{"compound": "C5H5NTe3", "space_group": "P-1, triclinic", "method": "HISS", "theoretical band-gap energy [eV]": 0.94}
{"compound": "Pb2Sn4Zn2SeS7", "space_group": "P1", "method": "DFT-LDA", "theoretical band-gap energy [eV]": 0.95}
{"compound": "C8H10N2O6", "space_group": "P1, triclinic", "system": "pressurized to 3 GPa", "method": "GW (G0W0 from HSE06)", "theoretical band-gap energy [eV]": 5.44}
{"compound": "KCdFBrCl", "space_group": "Cm, monoclinic", "method": "HSE06 hybrid DFT", "theoretical band-gap energy [eV]": 4.72}
{"compound": "BeHg2SSe2", "space_group": "P3m1, trigonal", "method": "r2SCAN meta-GGA", "theoretical band-gap energy [eV]": 0.00}
{"compound": "KAlSeS", "space_group": "P-1, triclinic", "system": "P-1 configuration, 43% heteroatomic pairs", "method": "HSE06 hybrid DFT", "theoretical band-gap energy [eV]": 3.99}
{"compound": "ordered TiIn0.5Al0.5", "space_group": "P4/mmm, tetragonal", "system": "(100)-plane biaxial strain: -1.6%", "method": "r2SCAN+SOC", "theoretical band-gap energy [eV]": 0.00}
{"compound": "HfS2 (hafnium disulfide)", "space_group": "Pca2_1, orthorhombic", "method": "RS-DDH", "theoretical band-gap energy [eV]": 1.73, "experimental value": "HfS2 (P-3m1): band gap = 1.9 eV"}
{"compound": "Cu2CdSiTe4", "space_group": "Ama2, orthorhombic", "system": "shear strain of +2.25% between the [100] and [010] directions", "method": "r2SCAN0", "theoretical band-gap energy [eV]": 2.03}
{"compound": "3R-copper indium oxide", "system": "shear strain of +4.5% between the [1-100] and [11-20] directions", "method": "GGA-PBEsol", "theoretical band-gap energy [eV]": 0.34}
{"compound": "CuInSb", "space_group": "I4mm", "method": "LDA+SOC", "theoretical band-gap energy [eV]": 0.00}
{"compound": "HfIrFeB2", "space_group": "I-4m2", "method": "MVS", "theoretical band-gap energy [eV]": 0.00}
{"compound": "Mn2Fe5Pt", "space_group": "Imm2, orthorhombic", "system": "using the Mn2Fe5Ni cell parameters", "method": "HSE06 hybrid DFT", "theoretical band-gap energy [eV]": 0.00}
{"compound": "Al5NPAs3", "space_group": "R3m", "system": "at 3 GPa", "method": "HSE06 hybrid DFT", "theoretical band-gap energy [eV]": 0.66}
{"compound": "La3Au3Bi4", "space_group": "I-43d, cubic", "system": "pressurized to 2 GPa", "method": "PBEsol+D3", "theoretical band-gap energy [eV]": 0.44}
{"compound": "UCoGa", "space_group": "P-62m, hexagonal", "method": "PBEsol+SOC", "theoretical band-gap energy [eV]": 0.00, "experimental value": "band gap = 0 eV (ZrNiAl type, a metal, no gap)"}